| Formula | Symmetry | Case | Functional | Remark | Result | expt. |
|---|---|---|---|---|---|---|
| Sc₃AlGaN₅ | Imm2, #44 | +2.25% biaxial strain in the (010) plane | r²SCAN | - | min. optical phonon freq. at Γ (imag. as negative) 99.51 cm-1; average high-frequency dielectric constant 8.080; directionally averaged long-wavelength refractive index 2.842 | - |
| Ca₃BiCl₃ | Pm-3m, #221 | - | r²SCAN | - | min. optical phonon freq. at Γ (imag. as negative) 46.94 cm-1 | - |
| orthorhombic LiInS₂ | - | +1.5% shear strain between [100] and [010] | PBE | - | min. optical phonon freq. at Γ (imag. as negative) 55.54 cm-1 | - |
| In₃P₂As | Imm2, #44 | - | PBEsol+D3 | - | min. optical phonon freq. at Γ (imag. as negative) 53.46 cm-1 | - |
| anatase TiO₂ | - | +1% uniaxial strain along [001] | revPBE | - | min. optical phonon freq. at Γ (imag. as negative) 91.54 cm-1 | - |
| CsHfF3 | Pm-3m | - | PBEsol | - | min. optical phonon freq. at Γ (imag. as negative) 65.57 cm-1 | - |
| In₂SnO₅ | Pnma, #62 | - | SevenNet-l3i5 (machine-learned potential) | - | min. optical phonon freq. at Γ (imag. as negative) -73.43 cm-1 | - |
| PtNiGeSi | Pm, #6 | - | PET-OMat-S (machine-learned potential) | - | min. optical phonon freq. at Γ (imag. as negative) 68.76 cm-1 | - |
| fluorite-type CoSi₂ | Fm-3m, #225 | - | PET-OMAD-S (machine-learned potential) | - | min. optical phonon freq. at Γ (imag. as negative) 330.1 cm-1 | - |
| MgZnO₂ | R-3m, #166 | -1% uniaxial strain along [0001] | r²SCAN | - | min. optical phonon freq. at Γ (imag. as negative) 115.9 cm-1; average high-frequency dielectric constant 3.753; directionally averaged long-wavelength refractive index 1.937; birefringence (ne − no) -0.037 | - |
| PbHgS₂ | R-3m, #166 | at 6 GPa | PET-OMAD-S (machine-learned potential) | - | min. optical phonon freq. at Γ (imag. as negative) 69.93 cm-1 | - |
| MoSSe | P-6m2, #187 | -1% uniaxial strain along [0001] | GFN1-xTB (tight binding) | doubtful: it relaxed to a cell whose proportions differ from the given one's by over 8% | min. optical phonon freq. at Γ (imag. as negative) 21.39 cm-1 | - |
| rutile SnO₂ | - | +0.8% biaxial strain in the (001) plane | PBEsol | - | min. optical phonon freq. at Γ (imag. as negative) 110.8 cm-1 | - |
| K₅AgTe₃ | P-62m, #189 | - | PBEsol | - | min. optical phonon freq. at Γ (imag. as negative) 23.27 cm-1 | - |
| cubic perovskite SrNbO₃ | - | -0.5% uniaxial strain along [110] | PBE | - | min. optical phonon freq. at Γ (imag. as negative) 83.01 cm-1 | - |
| wurtzite AlAs | - | - | PBE | - | min. optical phonon freq. at Γ (imag. as negative) 70.62 cm-1; average high-frequency dielectric constant 9.501; directionally averaged long-wavelength refractive index 3.082 | AlAs (phase not stated): electronic permittivity = 8.16 (printed as refractive index squared); AlAs (zincblende, F-43m): refractive index = 3.178 (at 573 nm) |